First-principles data

Formula & System & Method & Mean hydrogen-tungsten bond length to the surface before the kick [Å] & Bader charge on the kicked H atom before the kick [e] & Average Bader charge on the bonded W neighbours prior to recoil [e] \\
\hline
(110) surface of tungsten, initially bare, with 7.1 hydrogen atoms added per square nanometer & recoil ejection of H from the surface, topmost H, bonded to 3 W atoms of the slab, initial velocity along the outward normal, 0.85 nm² supercell, T = 0 K & r²SCAN & 2.00 & -0.42 & 0.22 \\